{"compound": "Mg5CdAs", "space_group": "P4/mmm, No. 123", "method": "r2SCAN+rVV10", "solar absorptance of a flat surface [%]": 34, "Q_LSP (−ε′/ε″) at 800 nm": 0.33}
{"compound": "BaPd", "space_group": "Pm-3m", "method": "r2SCAN", "formation enthalpy [eV/atom]": -0.51}
{"compound": "Ca2InN", "space_group": "Cmcm, No. 63", "method": "r2SCAN+rVV10", "spin polarization of the current (negative for minority spin) [%]": 0.0, "rms electron velocity at the Fermi level [10⁵ m/s]": 4.68, "minimum directional plasma frequency [eV]": 0.56, "ρλ figure of merit [10⁻¹⁶ Ω m²]": 32.8, "minimum ρλ over the transport axes [10⁻¹⁶ Ω m²]": 16.9, "resistivity–mean free path product along the least favorable axis [10⁻¹⁶ Ω m²]": 461.0}
{"compound": "ZrOSe", "space_group": "P213", "method": "r2SCAN", "magnetic moment [μ_B/atom]": 0.00}
{"compound": "W2Tc2Al11", "space_group": "P-1, No. 2", "method": "r2SCAN, from the Fermi surface", "mean intraband plasma frequency [eV]": 1.87}
{"compound": "PbSn2I6", "space_group": "R-3m, No. 166", "method": "HSE06", "computed minimum direct band gap [eV]": 2.45}
{"compound": "Ca10V6O25", "space_group": "P-6, No. 174", "method": "HSE06", "computed Eg [eV]": 3.77}
{"compound": "trirutile-type lithium hexafluorotitanate", "method": "r2SCAN", "high-frequency relative permittivity": 2.37, "wavenumber of the lowest optical phonon at the Γ point [cm⁻¹]": 69, "top of the phonon spectrum at Γ with the LO–TO correction applied [cm⁻¹]": 719, "frequency of the softest polar mode [cm⁻¹]": 213, "birefringence in the static limit": 0.030}